Computed values

With LAK on r2SCAN geometries, we obtain for an O atom (bonded to 2 Ga and 2 Zn; to 2 Ga and 1 Zn without the defect; 2.99 Å from the defect) at an O vacancy holding one H (charge +1; as H on metal; the missing O was bonded to 2 Ga and 1 Zn; nearest metals Ga at 1.8 Å, Ga at 2.7 Å, Zn at 3.0 Å, Zn at 3.5 Å and Ga at 3.6 Å) in amorphous oxide of Ga and Zn in the atomic ratio 1:1 (remark: such values missed their lab check; a learned potential made the glass) a ¹⁷O C_Q of 2.32 MHz.

Calculations on an O atom (bonded to 3 Ga at 1.89 to 1.94 Å) in amorphous oxide of In and Ga in the atomic ratio 1:5 (defect-free, quenched sample 5) with r2SCAN with semicore states (remark: such values missed their lab check; a learned potential made the glass) yield a ¹⁷O C_Q of 3.85 MHz.